Computed values

amorphous phase of In-Ga-Zn-O with 2:1:2 cation stoichiometry, O atom (bonded to 2 In and 2 Zn; 3.31 Å from the defect) at an O vacancy (charge +2; the missing O was bonded to 2 In and 1 Zn; nearest metals In at 2.1 Å, In at 2.4 Å, Zn at 2.7 Å, Ga at 3.1 Å and Zn at 3.4 Å)
functional: LAK on r²SCAN geometries
remark: such values missed their lab check; a learned potential made the glass
nuclear quadrupole coupling constant C_Q of ¹⁷O: -4.21 MHz